First-principles data

PBEsol gives tetragonal Al₂GaN₄Y (No. 111) (under +1.8% shear between [110] and [001]) a harmonic average of the effective mass of holes over crystal directions of 1.624 m_0, an E_strained − E_unstrained of 0.932 meV/atom and a stress in shear of 1.343 GPa.